## intermetallic HfNb₂In (space group Imm2)
r2SCAN results
nearest neighbours (Nb–Nb): 2.74 Å
nearest neighbours (Hf–Nb): 2.88 Å
nearest neighbours (Nb–In): 2.99 Å

## NaTm(CO₃)₂ (space group C2/c)
r2SCAN results
nearest neighbours (C–O): 1.27 Å
nearest neighbours (Tm–O): 2.20 Å
nearest neighbours (Na–O): 2.42 Å

## potassium europium niobium oxide K₂EuNb₂O₇ (space group I4/mmm)
r2SCAN results
nearest neighbours (Nb–O): 1.85 Å
nearest neighbours (Eu–O): 2.73 Å
nearest neighbours (K–O): 2.73 Å

## yttrium indium oxide (space group R3̄c)
r2SCAN results
nearest neighbours (In–O): 2.14 Å
nearest neighbours (Y–O): 2.17 Å

## silver scandium indium selenide Ag₂ScInSe₄ (space group I4̄)
r2SCAN+rVV10 results
nearest neighbours (Sc–Se): 2.57 Å
nearest neighbours (In–Se): 2.59 Å
nearest neighbours (Ag–Se): 2.64 Å

## potassium copper plutonium chloride K₃Cu₂PuCl₉ (space group C2/m)
r2SCAN+U+rVV10 results
nearest neighbours (Cu–Cl): 2.36 Å
nearest neighbours (Pu–Cl): 2.62 Å
nearest neighbours (K–Cl): 3.14 Å

## potassium Kurrol's salt (KPO3) (space group P21/c)
r2SCAN results
nearest neighbours (P–O): 1.48 Å
nearest neighbours (K–O): 2.70 Å

## SrY3Zn4 (space group P4/mmm)
r2SCAN results
nearest neighbours (Y–Zn): 3.06 Å
nearest neighbours (Sr–Zn): 3.24 Å